DFT results

## Ga2Al2N3P (Cmm2)
MACE-MPA-0 (machine-learned potential) results
volume per atom: 13 Å³/atom

## ordered Al0.75Ga0.25N (No. 115)
MACE-MPA-0 (machine-learned potential) results
volume per atom: 11 Å³/atom